monoclinic RbY5Se8 [C2/m, No. 12] | r2SCAN+rVV10 shifted to the HSE06 gap | refractive index n for 589 nm light polarised at 15° to the c axis 2.51 | refractive index at 589 nm in a direction 29° from the a axis 2.58 | real part of the refractive index for E ∥ b at 589 nm 2.64
orthorhombic CsRbAuAs [Ama2, No. 40] | r2SCAN+rVV10 shifted to the HSE06 gap | refractive index at 589 nm for light polarized along a 3.59 | real part of the refractive index for E ∥ b at 589 nm 3.52 | n_c(589 nm) 2.57